{"formula": "film of cubic KCl(100) on hexagonal Ba₄Ta₂O₉(101̄2)", "xc": "r²SCAN+rVV10", "work per unit area to separate the interface into two free surfaces [J/m2]": 0.551, "shortest distance across the interface [Å]": 2.48, "interfacial dipole shift [eV]": -0.0527}
{"formula": "film of perovskite SrBiO₃(101̄) on cubic GaSb(110)", "xc": "r²SCAN+rVV10", "work per unit area to separate the interface into two free surfaces [J/m2]": 1.77, "shortest distance across the interface [Å]": 1.83, "interfacial dipole shift [eV]": -0.927}
{"formula": "Fm-3m Al(111) on Fm-3m K2Te(111)", "xc": "r²SCAN+rVV10", "remark": "this method failed a lab check: work of separation", "work per unit area to separate the interface into two free surfaces [J/m2]": 0.341}
{"formula": "film of anti-ThCr2Si2-type La₂BiO₂(101) on rhombohedral Cs₂O(0001)", "xc": "r²SCAN+rVV10", "remark": "this method failed a lab check: work of separation", "work per unit area to separate the interface into two free surfaces [J/m2]": 0.586}
{"formula": "film of cubic Si(110) on pyrochlore La₂Zr₂O₇(110)", "xc": "r²SCAN+rVV10", "work per unit area to separate the interface into two free surfaces [J/m2]": 1.36, "shortest distance across the interface [Å]": 1.72, "interfacial dipole shift [eV]": 2.17}
{"formula": "film of PuBr3-type DyCl₃(001) on cubic ZnSe(100)", "xc": "r²SCAN+rVV10", "work per unit area to separate the interface into two free surfaces [J/m2]": 0.187, "shortest distance across the interface [Å]": 3.04, "interfacial dipole shift [eV]": -0.343}
{"formula": "film of rhombohedral Ga₂O₃(0001) on α-SeO₂(100)", "xc": "r²SCAN+rVV10", "work per unit area to separate the interface into two free surfaces [J/m2]": 0.438, "shortest distance across the interface [Å]": 1.99, "interfacial dipole shift [eV]": 1.44}
{"formula": "film of orthorhombic Co₂Si(001) on TaN(101̄0) (P6̄m2)", "xc": "r²SCAN+rVV10", "work per unit area to separate the interface into two free surfaces [J/m2]": 2.12, "shortest distance across the interface [Å]": 1.83, "Φ(Co₂Si) − Φ(TaN) [eV]": -0.681}
{"formula": "Fm-3m PtIn2(111) on P63mc AlN(10-10)", "xc": "r²SCAN+rVV10", "remark": "this method failed a lab check: work of separation", "work per unit area to separate the interface into two free surfaces [J/m2]": 1.34}
{"formula": "film of fcc Pt(100) on trigonal La₂O₂Se(011̄1)", "xc": "r²SCAN+rVV10", "remark": "this method failed a lab check: work of separation", "work per unit area to separate the interface into two free surfaces [J/m2]": 1.79}
{"formula": "film of CsCl-type SmRh(100) on cubic Li₃Sb(100)", "xc": "r²SCAN+rVV10", "remark": "this method failed a lab check: work of separation", "work per unit area to separate the interface into two free surfaces [J/m2]": 2.14}
{"formula": "P-3m1 La2O3(0001) on Fm-3m ThO2(111)", "xc": "r²SCAN+rVV10", "work per unit area to separate the interface into two free surfaces [J/m2]": 2.17, "shortest distance across the interface [Å]": 2.38, "interfacial dipole shift [eV]": -0.812}